Computed values

pristine W(110) compared to a-SiO2 with a surface OH density of 4.1 per nm², initial uptake of dimethylbis(methylcyclopentadienyl)hafnium after the inhibitor aniline (100 Pa; a full layer wherever it stays), precursor at 10 Pa by transition-state theory on rev-vdW-DF2//r²SCAN+rVV10 (no better than guessing on published processes) (remark: this method missed its lab check on sticking probabilities; first steps on ideal surfaces, not a film's selectivity; one patch of a glass that a learned potential made; the slab has a lower form; this approach missed its lab check on selectivity; uptake on W(110) is rough) → log10 of the ratio of the uptake rate on W(110) to that on SiO2 at 150 °C -2.4, log10 of the ratio of the uptake rate on W(110) to that on SiO2 at 250 °C -2.1, log10 of the ratio of the uptake rate on W(110) to that on SiO2 at 350 °C -1.9